{"formula": "near-interfacial V_O center in the Al2O3 (amorphous)/β-Ga2O3(-201) stack", "case": "1.0 Å into the a-Al2O3 from interface 2", "xc": "DFT (r2SCAN)", "remark": "one site in one model; shallow levels aren't counted; a lower structure may be missing", "stable charge across the gap of β-Ga2O3 [e]": 2}